Simulation summary

aqueous-phase Si–O bond cleavage by H2O in a Si(CH3)(OH)2-OSiH3 cluster model of low-k organosilicate glass, 4 additional explicit water molecules, pure water, associative mechanism
functional: ωB97M-V/C-PCM//B3LYP-D4
remark: this method missed its lab check
G_rel of the reactant complex (RC) at 25 °C, with the infinitely separated reactants set to zero: 15.6 kJ mol⁻¹
first transition-state Gibbs energy referenced to infinitely separated reactants (silicon–oxygen bond formation and 2 hydrogen transfers, 25 °C): 106.1 kJ mol⁻¹
G(adduct intermediate) − G(separated reactants) at 25 °C: 106.4 kJ mol⁻¹
ΔG‡ of the second TS (Si–O scission with H transfer, 25 °C) measured from the separated reactants: 107.2 kJ mol⁻¹
Gibbs energy ΔG of the post-reactive complex relative to the reactants at infinite separation (25 °C): 32.2 kJ mol⁻¹

the aqueous cleavage of the Ge-O bond of GeCl(OH)2-OGeH3 (a cluster model of GeO2) by HF with H3O⁺, 3 further explicit waters, etchant at 1 mol/L, its parts already together, associative path
functional: ωB97M-V/SMD//B3LYP-D4
remark: this method missed its lab check
G_rel of the reactant complex (RC) at 25 °C, with the infinitely separated reactants set to zero: 19.3 kJ mol⁻¹